DFT results

| compound | space group | system | functional | remark | result |
|---|---|---|---|---|---|
| Ni2TeSe3 | R-3m | sheet, 1 layer | r2SCAN+rVV10 | - | formation energy from the elements -0.19 eV/atom |
| triclinic BaZnP2O7 (barium zinc diphosphate) | P-1 | Rb(Ba), on 1 of 4 sublattice sites | r²SCAN | - | unit cell dimension a 5.317 angstrom; b-axis length 7.370 angstrom; c-axis lattice parameter 7.694 angstrom; average distance from the impurity site to the 10 nearest atoms 2.984 angstrom; ΔV/V (per-atom volumes) 1.461 % |
| orthorhombic CoHf3Ge2(001) slab | Pnma | 5.1 Å thick layer | GGA-PBEsol | - | workfunction 4.20 eV |
| hexagonal TiCuGe | P63mc | - | WC | doubtful: it includes the strain energy of another functional's geometry | formation energy from the elements -0.43 eV/atom |
| Sr2CdO3 | P-3m1 | (10-10) surface, 15.4 Å film | r2SCAN+rVV10 | doubtful: the cells may differ in a second way, such as a distortion that only some of them made, so their differences needn't come from the stated change | surface energy 1.58 J m-2 |
| Ba2AlNbO6 | P4/mmm | - | r²SCAN | - | unit cell dimension a 4.012 angstrom; c-axis lattice parameter 7.998 angstrom |
| rhombohedral VTiZr2C4(11-20) slab | R3m | 4.7 Å thick layer | HSE | - | workfunction 3.77 eV |
| CoAuIn | P3m1 | (11-20) surface, 6.7 Å film | HSEsol | - | workfunction 4.51 eV |